Calculated properties

r2SCAN+rVV10 run on CaThIr [F-43m], (110) surface finished: work function = 3.1 eV
DFT (r2SCAN) run on BaPPd(100) surface [P213, No. 198] finished: work function = 3.1 eV
r2SCAN+rVV10 run on GeTeZr(001) surface [I4/mmm, No. 139] finished: work function = 4.9 eV
DFT-PBE run on NbRh3(0001) surface [P63/mmc, No. 194] finished: work function = 4.9 eV
DFT (r2SCAN) run on Hf2Ir3V(01-12) surface [R-3m, No. 166] finished: work function = 4.1 eV
DFT (r2SCAN) run on Ag2LaLu(110) surface [Fm-3m, No. 225] finished: work function = 3.1 eV
DFT (r2SCAN) run on HPdSr(150) surface [Cmcm, No. 63] finished: work function = 2.7 eV
DFT (r2SCAN) run on AcGe2Ni(061) surface [Cmcm, No. 63], no spin finished: work function = 3.5 eV
r2SCAN+rVV10 run on LaPt(010) surface [Cmcm, No. 63] finished: work function = 2.6 eV
DFT-PBE run on OsB [P63/mmc], (10-12) surface finished: work function = 5.0 eV
r2SCAN+rVV10 run on In2LiNi(111) surface [Fm-3m, No. 225], no spin finished: work function = 3.5 eV
DFT (r2SCAN) run on AcAlPdSi2(100) surface [I4mm, No. 107] finished: work function = 3.7 eV
r2SCAN+rVV10 run on Te3Zr4(001) surface [C2/m, No. 12] finished: work function = 3.7 eV
r2SCAN+rVV10 run on BiHf2(001) surface [I4/mmm, No. 139] finished: work function = 3.5 eV
DFT-PBE run on Ga2La(10-11) surface [P6/mmm, No. 191] finished: work function = 3.6 eV
DFT (r2SCAN) run on GeRhY(101) surface [Pnma, No. 62] finished: work function = 3.0 eV
DFT-PBE run on CdPt3(201) surface [Cmmm, No. 65] finished: work function = 5.0 eV
DFT (r2SCAN) run on CsCl-type AlOs(111) surface finished: work function = 4.9 eV
DFT-PBE run on RhTi2(101) surface [I4/mmm, No. 139] finished: work function = 3.3 eV
r2SCAN+rVV10 run on N2Pa2Te(0001) surface [P-3m1, No. 164] finished: work function = 4.6 eV
r2SCAN+rVV10 run on Au2InSc(100) surface [Fm-3m, No. 225] finished: work function = 4.4 eV
DFT-PBE run on B2 GaRu(110) surface finished: work function = 4.7 eV
DFT (r2SCAN) run on TbBe2Si2 [I4/mmm], (112) surface finished: work function = 4.1 eV
DFT-PBE run on La2Tl [I4/mmm], (103) surface finished: work function = 3.0 eV
DFT (r2SCAN) run on Ac3Pd2As2 [R-3m], (10-17) surface finished: work function = 3.1 eV
DFT (r2SCAN) run on CsPt2Au [P63/mmc], (0001) surface finished: work function = 1.3 eV
r2SCAN+rVV10 run on BaBeSi(10-12) surface [P63/mmc, No. 194] finished: work function = 2.8 eV
DFT (r2SCAN) run on Ga3Ni2(0001) surface [P-3m1, No. 164], no spin finished: work function = 4.6 eV
r2SCAN+rVV10 run on KPdGe [C2/m], (001) surface finished: work function = 1.7 eV
r2SCAN+rVV10 run on sudburyite (PdSb) [P63/mmc], (10-10) surface finished: work function = 4.7 eV
r2SCAN+rVV10 run on alpha-tantalum hemicarbide(0001) surface finished: work function = 5.0 eV
DFT-PBE run on Al3GeLa(110) surface [I4mm, No. 107] finished: work function = 3.7 eV